With PBEsol+SOC, we obtain for the (11-20) hexagonal Li2NbVSe4 surface (P-6m2, no. 187) (3.4 Å thick) a largest local spin magnetic moment μ_spin of 1.777 Bohr magnetons and a maximum absolute local orbital moment of 0.014 Bohr magnetons.
Calculations on a Nb-on-Ga substitution (Nb(Ga)) in hexagonal YGaO3 (P63cm, no. 185) (1 in every 6 substituted) with HSE06 hybrid DFT yield a substitutional energy of -0.05 eV.
With DFT (PBEsol), we obtain for a Sb-on-Cr substitution (Sb(Cr)) (9-fold site) in orthorhombic Cr5B2P (Fmmm, no. 69) (1 in every 20 substituted) a substitutional energy of 4.91 eV.
Calculations on Ca4Bi4O8IBrCl2 (Cm) with DFT (PBEsol) (remark: doubtful: the cell and its end members may not have kept one structure) yield an energy relative to the composition-weighted average of Ca4Bi4O8IBr3 and Ca4Bi4O8ICl3 in their Cm forms of 1.930 meV atom⁻¹.
With HSE06 hybrid DFT, we obtain for trigonal RbFeO6I (P312, no. 149) a volume of 15.5 Å³/atom.
With WC, we obtain for the (001) orthorhombic V3Ru surface (Cmcm, no. 63) (10.4 Å thick) a calculated band-gap energy of 0.00 eV.
With HSE06+D3, we obtain for monoclinic WMo2S4Te2 (Cm, no. 8) a calculated lowest direct bandgap of 1.990 eV.
With HSE06+D3(BJ), we obtain for a Pb-on-Si substitution (Pb(Si)) in 1T-silicon ditelluride (P-3m1, no. 164) (1 in every 9 substituted) (remark: doubtful: it includes the strain energy of another functional's geometry) a substitutional energy of 0.53 eV.
Calculations on the (100) tetragonal VCr7 surface (I4/mmm, no. 139) (8.0 Å thick) with DFT (PBEsol) yield an E_vac − E_F of 4.92 eV.
Calculations on hexagonal MgAg6Bi (P-6m2, no. 187) with DFT (PBEsol) yield a density of states within about 0.4 eV of the Fermi energy of 0.330 states/eV per atom.
With r2SCAN meta-GGA, we obtain for a neutral Zr-on-Rh antisite (Zr(Rh)) in tetragonal MgZrRuRh (P4mm, no. 99) (simulation box of 32 atoms) a density of states within about 0.4 eV of the Fermi energy of 0.407 states/eV per atom.
With DFT (PBEsol), we obtain for a neutral Nb vacancy in NbSi (P213) (32-atom cell) a density of states within about 0.4 eV of the Fermi energy of 0.597 states/eV per atom.
With PET-OMat-S (machine-learned potential), we obtain for a neutral Al-on-In antisite (Al(In)) in orthorhombic In2Al2P3As (Cmm2, no. 35) (vs. pure elements, 32 atoms/cell) an energy of formation of -0.70 eV.
Calculations on a (001) film of Ca8Mg2Rh (about 13 Å thick (on the ordered crystal's own axes), with Ba for the outermost Ca) with TASK yield a density of states within about 0.2 eV of the Fermi energy of 0.872 states/eV per atom.
With SevenNet-l3i5 (machine-learned potential), we obtain for cubic MnBe3Se4 (P-43m, no. 215) (remark: not the ground state) a ΔH_f of -0.68 eV/atom.
With r2SCAN meta-GGA, we obtain for a neutral vacant Zn site (Vac(Zn)) (site 4 of 5) in monoclinic CdZn5SSe5 (Cm, no. 8) (simulation box of 36 atoms) an average outward relaxation of the first-neighbor shell around the defect of -0.072 Å and a greatest distance moved by any host atom of 0.157 Å.
With r2SCAN+SOC, we obtain for the (100) surface of TaIr2Cu (I4/mmm) (5.9 Å film) (remark: doubtful: it includes the strain energy of another functional's geometry) a γ_surf of 3.04 J m⁻².
With r2SCAN+D3(BJ), we obtain for the (11-20) surface of InGa2BAs4 (R3m) (9.8 Å film) (remark: doubtful: it includes the strain energy of another functional's geometry) a γ_surf of 0.56 J m⁻².
With DFT (PBEsol), we obtain for Cu8Ti3 (C2/m) a ΔH_f of -0.06 eV/atom.
Calculations on Ge substituting for As in Ga4P3As (P2221) (1 in 4) with BEEF-vdW (remark: doubtful) yield a net magnetic moment of the simulation cell (spin only) of 0.214 Bohr magnetons and a largest local spin magnetic moment μ_spin of 0.051 Bohr magnetons.
Calculations on a Cu-on-Ni substitution (Cu(Ni)) in ilmenite-type nickel titanate (with 25% copper) with DD-r2SCANH (remark: not the ground state; doubtful: the run may have ended in a false, metastable or unconverged electronic or spin state) yield a calculated largest energy gap near the Fermi level of 2.011 eV and a calculated E_LUMO − E_HOMO of 0.000 eV.
Calculations on PbCd5Se6 (R3) with DSH+SOC yield a calculated largest energy gap near the Fermi level of 1.524 eV and a calculated E_LUMO − E_HOMO of 1.524 eV.
With DFT-LDA, we obtain for a neutral vacant Sc site (Vac(Sc)) in orthorhombic Sc2IrCrO8 (Cmmm, no. 65) (simulation box of 24 atoms) a density of states within about 0.4 eV of the Fermi energy of 0.444 states/eV per atom, a spin polarisation near the Fermi level of 0.05 %, a net magnetic moment of the simulation cell (spin only) of 0.985 Bohr magnetons and a largest local spin magnetic moment μ_spin of 1.001 Bohr magnetons.
Calculations on a neutral Pt vacancy (site 2 of 3) in Ca2Pt4ZnSi3 (P-4m2) (40-atom cell, from the pure elements) with DFT (PBEsol) yield an energy of formation of 1.80 eV.
Calculations on Ca3MgS3O (Amm2) with DFT (PBEsol) yield an electron band mass of 0.49 m_e.
With PET-OMat-S (machine-learned potential), we obtain for tetragonal SrPd4Si4 (I4/m, no. 87) a volume of 18.2 Å³/atom.
With r2SCAN meta-GGA, we obtain for monoclinic CrCo4Rh4 (Cm, no. 8) (remark: doubtful: the cells may be in different spin or electronic states, so their differences needn't come from the stated change) a ΔH_f of 0.08 eV/atom.
With HSE12s, we obtain for the (010) monoclinic Fe3Pt2Ni surface (C2/m, no. 12) (7.9 Å thick) a calculated band-gap energy of 0.00 eV.
Calculations on a neutral Ti-on-In antisite (Ti(In)) in tetragonal Hf2TiInN (P4/mmm, no. 123) (simulation box of 30 atoms) with HSE06 hybrid DFT yield a calculated E_LUMO − E_HOMO of 0.000 eV.
Calculations on Mo substituting for Cr in CrCo7 (Fm-3m) (1 in 4) with r2SCAN meta-GGA yield a density of states within about 0.4 eV of the Fermi energy of 0.864 states/eV per atom, a spin polarisation near the Fermi level of -12.30 %, a net magnetic moment of the simulation cell (spin only) of 54.9 Bohr magnetons and a largest local spin magnetic moment μ_spin of 2.472 Bohr magnetons.
Calculations on a neutral vacant Hg site (Vac(Hg)) in monoclinic BeCdHgTe3 (Cm, no. 8) (simulation box of 36 atoms) with AM05 yield a calculated largest energy gap near the Fermi level of 0.762 eV and a calculated E_LUMO − E_HOMO of 0.000 eV.
With DFT (PBEsol), we obtain for the (110) tetragonal ZrW4Mo5 surface (P4/mmm, no. 123) (8.9 Å thick) a density of states within about 0.2 eV of the Fermi energy of 0.777 states/eV per atom.